compound & system & theory & remark & s-projected atomic spin population (PAW sphere) [electrons] & on-site p spin magnetisation within the PAW radius [electrons] & d spin density integrated over the atom's PAW sphere [electrons] \\
\hline
low-density amorphous InGaZnO$_4$ (4.75 g/cm³) & Zn atom (neighbours O at 1.86, 1.95, 1.99 and 2.15 Å; nearest metal In at 2.77 Å; 4.16 Å from the defect) at an O vacancy holding one H (charge 0; as H on metal; the missing O was bonded to 2 In and 1 Ga; nearest metals Ga at 1.7 Å, In at 1.9 Å, Ga at 3.3 Å, In at 3.4 Å and Zn at 3.7 Å) & HSE06 on r²SCAN geometries & a learned potential made the glass; this form is never the stable one in HSE06 & 0.001 & 0.000 & 0.000 \\